Simulation summary

## slab model of the monoclinic HfO2 (111) surface (P21/c, free-standing, 6 cation layers), bare, doped with 1 Al for Hf and 1 interstitial H per 49 Å² cell, dopants in the middle layers
r2SCAN+rVV10 results
remark: not checked against measurements
average effective coordination number (ECN) of aluminum atoms: 5.7
average nearest-neighbor bond length of Al: 1.945 Å
average net Bader charge per Al atom: 2.52 e
shortest interatomic distance between Al and H: 2.25 Å
average change in bond vectors far from the dopants: 0.04 Å

## a free-standing (101) film of 6 cation layers cut from tetragonal (P42/nmc) ZrO2, indexed on a 3.6 × 3.6 × 5.2 Å cell, with 2 H2O taken up on each face, doped with 2 Al for Zr and 1 O vacancy per 45 Å² cell, dopants in the second cation layer
r2SCAN+rVV10 results
remark: not checked against measurements; includes a lasting rearrangement of the host
average effective coordination number (ECN) of aluminum atoms: 4.9
average nearest-neighbor bond length of Al: 1.868 Å
average net Bader charge per Al atom: 2.51 e
nearest-neighbor Al–Al distance: 3.04 Å
min. V_O–Al spacing: 2.58 Å
average change in bond vectors far from the dopants: 0.03 Å